1. Mo(110)-(2×1) with 0.5 ML of O in threefold hollow sites, surface Mo atom (bonded to H, 2 O and 10 Mo; 1.1 Å below the adsorbate-free surface's top heavy atom) beside reacted SiH3(NiPr2) (split into C6H16NSi (on O) and H (on Mo)), coverage 0.89 per nm²: r2SCAN on r2SCAN+rVV10 geometries (remark: other products may be lower) ground-state Bader charge of Mo 0.61 e, Bader charge on Mo in the core-hole state, including the charge of the hole 0.15 e